Simulation summary

A random solid solution of CdSnxSi1−xP2 (x = 0.367) (space group I-42d) was studied in r²SCAN+rVV10, where its V/N equals 22 A^3/atom. The (110) surface of skutterudite NiSb3 (terminated by half a plane of Sb, with 2 Sb beneath) was studied in DFT-r2SCAN, where its workfunction equals 4.5 eV.